[r2SCAN+rVV10] Ti2ZnN (P6_3/mmc, no. 194): net spin moment = 0.00 μB/atom
[r2SCAN+rVV10] YAl (Cmcm, no. 63): formation energy from the elements = -0.47 eV/atom